{"compound": "NaSb(BO3)2", "space_group": "R-3", "system": "face: (0 0 1)", "method": "r2SCAN, with faces that PET-OMat relaxed and DFT didn't", "formation energy of a 5 nm particle, from slabs that a learned potential alone relaxed [eV per atom]": -2.148}
{"compound": "A-type lanthanum(III) oxide", "system": "face: (0 0 1)", "method": "r2SCAN, with faces that PET-OMat relaxed and DFT didn't", "formation energy of a 5 nm particle, from slabs that a learned potential alone relaxed [eV per atom]": -3.611}
{"compound": "LiIrTe2", "space_group": "P-3m1", "system": "face: (0 0 1)", "method": "r2SCAN, with faces that PET-OMat relaxed and DFT didn't", "formation energy of a 5 nm particle, from slabs that a learned potential alone relaxed [eV per atom]": -0.510}
{"compound": "GdPtP", "space_group": "P-6m2", "system": "face: (0 0 1)", "method": "r2SCAN, with faces that PET-OMat relaxed and DFT didn't", "formation energy of a 5 nm particle, from slabs that a learned potential alone relaxed [eV per atom]": -1.323}
{"compound": "SrScGe", "space_group": "I4/mmm", "method": "PBE, with faces that PET-OMat relaxed and DFT didn't", "formation energy of a 5 nm particle, from slabs that a learned potential alone relaxed [eV per atom]": -0.476}